Computed values

| Formula | Symmetry | Functional | Result |
|---|---|---|---|
| MnCrTe2 | P-3m1, trigonal | DFT-PBE | density of states within about 0.2 eV of the Fermi energy 0.600 states/eV per atom; average band velocity magnitude at E_F 3.194 10⁵ m/s; DOS spin polarization near E_F -1.92 %; maximum spin magnetic moment on a single atom 3.615 Bohr magnetons |
| CoVO4 | Cmmm | DFT-PBEsol | E_f -1.85 eV/atom |